DFT results

formula & symmetry & functional & result \\
\hline
HfNbMn$_{4}$ & P-3m1, No. 164 & r2SCAN meta-GGA & 5d-projected local density of states at the Fermi level per eV per hafnium atom 0.56; 4d-projected local density of states at the Fermi level per eV per niobium atom 1.03; 3d-projected local density of states at the Fermi level per eV per manganese atom 0.44 \\
W$_{3}$Al & Cmmm, No. 65 & r2SCAN meta-GGA & 5d-projected local density of states at the Fermi level per eV per tungsten atom 0.45; 3p-projected local density of states at the Fermi level per eV per aluminum atom 0.071 \\
Y2FeGaC & P4/mmm & r2SCAN meta-GGA & 4d-projected local density of states at the Fermi level per eV per yttrium atom 0.45; 3d-projected local density of states at the Fermi level per eV per iron atom 0.41; 4s-projected local density of states at the Fermi level per eV per gallium atom 0.021; 4p-projected local density of states at the Fermi level per eV per gallium atom 0.47; 2p-projected local density of states at the Fermi level per eV per carbon atom 0.18 \\
Eu$_{2}$Sc$_{2}$Ge$_{2}$O & I4/mmm, No. 139 & r2SCAN meta-GGA & 5d-projected local density of states at the Fermi level per eV per europium atom 0.073; 4f-projected local density of states at the Fermi level per eV per europium atom 0.24; 3d-projected local density of states at the Fermi level per eV per scandium atom 0.12; 4s-projected local density of states at the Fermi level per eV per germanium atom 0.005; 4p-projected local density of states at the Fermi level per eV per germanium atom 0.13; 2p-projected local density of states at the Fermi level per eV per oxygen atom 0.019 \\
Ba2Au3InSb4 & P-4m2 & r²SCAN+rVV10 & 5d-projected local density of states at the Fermi level per eV per barium atom 0.16; 5d-projected local density of states at the Fermi level per eV per gold atom 0.098; 5s-projected local density of states at the Fermi level per eV per indium atom 0.15; 5p-projected local density of states at the Fermi level per eV per indium atom 0.17; 5s-projected local density of states at the Fermi level per eV per antimony atom 0.039; 5p-projected local density of states at the Fermi level per eV per antimony atom 0.35 \\
Ba$_{3}$Ca & Immm, No. 71 & r2SCAN meta-GGA & 5d-projected local density of states at the Fermi level per eV per barium atom 0.54; 3d-projected local density of states at the Fermi level per eV per calcium atom 0.21 \\
Sc$_{2}$AgIn$_{3}$ & Pmm2, No. 25 & r2SCAN meta-GGA & 3d-projected local density of states at the Fermi level per eV per scandium atom 1.09; 4d-projected local density of states at the Fermi level per eV per silver atom 0.053; 5s-projected local density of states at the Fermi level per eV per indium atom 0.024; 5p-projected local density of states at the Fermi level per eV per indium atom 0.25 \\
Hf$_{3}$N$_{2}$ & P-3m1, No. 164 & r2SCAN meta-GGA & 5d-projected local density of states at the Fermi level per eV per hafnium atom 0.71; 2p-projected local density of states at the Fermi level per eV per nitrogen atom 0.094 \\
Ti$_{3}$Mo$_{2}$Ga & Cmmm, No. 65 & r2SCAN meta-GGA & 3d-projected local density of states at the Fermi level per eV per titanium atom 0.81; 4d-projected local density of states at the Fermi level per eV per molybdenum atom 0.98; 4s-projected local density of states at the Fermi level per eV per gallium atom 0.023; 4p-projected local density of states at the Fermi level per eV per gallium atom 0.33 \\
NiCuSb$_{2}$ & P-3m1, No. 164 & r2SCAN meta-GGA & 3d-projected local density of states at the Fermi level per eV per nickel atom 0.34; 3d-projected local density of states at the Fermi level per eV per copper atom 0.11; 5s-projected local density of states at the Fermi level per eV per antimony atom 0.062; 5p-projected local density of states at the Fermi level per eV per antimony atom 0.35 \\
Mg$_{2}$Pd$_{2}$AgZn$_{5}$ & P4/mbm, No. 127 & r2SCAN meta-GGA & 4d-projected local density of states at the Fermi level per eV per palladium atom 0.13; 4d-projected local density of states at the Fermi level per eV per silver atom 0.050; 3d-projected local density of states at the Fermi level per eV per zinc atom 0.006 \\
PuNi$_{4}$ & C2/m, No. 12 & r2SCAN meta-GGA & 6d-projected local density of states at the Fermi level per eV per plutonium atom 0.34; 5f-projected local density of states at the Fermi level per eV per plutonium atom 1.28; 3d-projected local density of states at the Fermi level per eV per nickel atom 0.70 \\
ZrFeP & Pnma, No. 62 & r2SCAN meta-GGA & 4d-projected local density of states at the Fermi level per eV per zirconium atom 0.45; 3d-projected local density of states at the Fermi level per eV per iron atom 0.62; 3p-projected local density of states at the Fermi level per eV per phosphorus atom 0.076 \\
TaVMn2 & P4/mmm & r2SCAN meta-GGA & 5d-projected local density of states at the Fermi level per eV per tantalum atom 0.13; 3d-projected local density of states at the Fermi level per eV per vanadium atom 0.19; 3d-projected local density of states at the Fermi level per eV per manganese atom 0.21 \\
Sr3Pd4Si2 & C2/m & r2SCAN meta-GGA & 4d-projected local density of states at the Fermi level per eV per strontium atom 0.40; 4d-projected local density of states at the Fermi level per eV per palladium atom 0.25; 3p-projected local density of states at the Fermi level per eV per silicon atom 0.67 \\
Sc2RhPt9 & P4/mmm & r2SCAN meta-GGA & 3d-projected local density of states at the Fermi level per eV per scandium atom 0.22; 4d-projected local density of states at the Fermi level per eV per rhodium atom 1.70; 5d-projected local density of states at the Fermi level per eV per platinum atom 0.83 \\
Cs$_{4}$UNp$_{3}$Se$_{8}$ & R-3m, No. 166 & r²SCAN+rVV10 & 6d-projected local density of states at the Fermi level per eV per uranium atom 0.036; 5f-projected local density of states at the Fermi level per eV per uranium atom 0.33; 6d-projected local density of states at the Fermi level per eV per neptunium atom 0.035; 5f-projected local density of states at the Fermi level per eV per neptunium atom 0.021; 4p-projected local density of states at the Fermi level per eV per selenium atom 0.011 \\
BaAg$_{5}$Sn$_{2}$ & Immm, No. 71 & r2SCAN meta-GGA & 5d-projected local density of states at the Fermi level per eV per barium atom 0.52; 4d-projected local density of states at the Fermi level per eV per silver atom 0.050; 5s-projected local density of states at the Fermi level per eV per tin atom 0.040; 5p-projected local density of states at the Fermi level per eV per tin atom 0.64 \\
HfTiBi$_{4}$ & I422, No. 97 & r²SCAN+rVV10 & 5d-projected local density of states at the Fermi level per eV per hafnium atom 0.35; 3d-projected local density of states at the Fermi level per eV per titanium atom 0.70; 6s-projected local density of states at the Fermi level per eV per bismuth atom 0.024; 6p-projected local density of states at the Fermi level per eV per bismuth atom 0.23 \\
Ca$_{2}$PdZn$_{7}$ & P-4m2, No. 115 & r2SCAN meta-GGA & 3d-projected local density of states at the Fermi level per eV per calcium atom 0.53; 4d-projected local density of states at the Fermi level per eV per palladium atom 0.16; 3d-projected local density of states at the Fermi level per eV per zinc atom 0.007 \\
La$_{2}$IrAgIn & P2$_{1}$/m, No. 11 & r2SCAN meta-GGA & 5d-projected local density of states at the Fermi level per eV per lanthanum atom 0.81; 4f-projected local density of states at the Fermi level per eV per lanthanum atom 0.088; 5d-projected local density of states at the Fermi level per eV per iridium atom 0.27; 4d-projected local density of states at the Fermi level per eV per silver atom 0.044; 5s-projected local density of states at the Fermi level per eV per indium atom 0.053; 5p-projected local density of states at the Fermi level per eV per indium atom 0.62 \\
ZrCrFe & Amm2, No. 38 & r2SCAN meta-GGA & 4d-projected local density of states at the Fermi level per eV per zirconium atom 0.89; 3d-projected local density of states at the Fermi level per eV per chromium atom 0.77; 3d-projected local density of states at the Fermi level per eV per iron atom 0.50 \\
La$_{4}$NbN$_{5}$ & I4, No. 79 & r2SCAN meta-GGA & 5d-projected local density of states at the Fermi level per eV per lanthanum atom 0.56; 4f-projected local density of states at the Fermi level per eV per lanthanum atom 0.080; 4d-projected local density of states at the Fermi level per eV per niobium atom 0.28; 2p-projected local density of states at the Fermi level per eV per nitrogen atom 0.064 \\
Ca$_{2}$AuGa$_{3}$ & Fmmm, No. 69 & r2SCAN meta-GGA & 3d-projected local density of states at the Fermi level per eV per calcium atom 0.34; 5d-projected local density of states at the Fermi level per eV per gold atom 0.099; 4s-projected local density of states at the Fermi level per eV per gallium atom 0.019; 4p-projected local density of states at the Fermi level per eV per gallium atom 0.49 \\